amorphous InGaZnO4 generated with a cooling rate of 270 K/ps, O atom (bonded to 3 Ga; to 2 Ga without the defect; 2.74 Å from the defect) at an O vacancy holding one H (charge -1; as H on metal; the missing O was bonded to 1 In and 2 Ga; nearest metals Ga at 1.7 Å, Ga at 1.8 Å, In at 2.5 Å, Ga at 3.4 Å and Zn at 3.4 Å) / DFT-r2SCAN (remark: such values missed their lab check; a learned potential made the glass; metals trap two of the electrons, and in HSE06 such forms are almost never as stable as charge +1; includes a lasting rearrangement of the glass) / quadrupole coupling C_Q of ¹⁷O: 5.93 MHz / field-gradient asymmetry η: 0.20